Pb2O3 [P21/c, no. 14] by TASK -> theoretical bandgap 1.73 eV
Rb2CsNbS4 [I-42m] by SevenNet-0 (machine-learned potential) (remark: doubtful: it relaxed to a cell whose proportions differ from the given one's by over 8%) -> bulk modulus B0 13 GPa
Zr4TiV3As4 [C2/m, no. 12] by PET-MAD-S 1.6 (machine-learned potential) -> cell volume per atom 17.0 Å3/atom
In4NAs3 [Pmm2] by DFT (PBEsol) -> density of states N(E) averaged over approximately EF ± 0.2 eV 0.051 states/eV per atom
Al3AsSb2 [Pmm2, no. 25] by DFT (PBEsol) (remark: without LO-TO splitting) -> highest optical phonon frequency at Γ 350 cm^-1
K2ThBr6 [P-31m, no. 162], +2% uniaxial strain along [11-20] by r²SCAN+rVV10+SOC -> cell volume per atom 39.6 Å3/atom
Mg2GeO4 [Fd-3m, no. 227], +1% biaxial strain in the (001) plane by r2SCAN meta-GGA -> theoretical direct band gap 4.028 eV; vs expt.: Mg2GeO4 (spinel, Fd-3m): optical gap 5.1 eV (film, spectroscopic ellipsometry)
BaLaZn2Sn2 [P-3m1] by DFT (PBEsol) -> resistivity ρ at 300 K 96.7 μΩ cm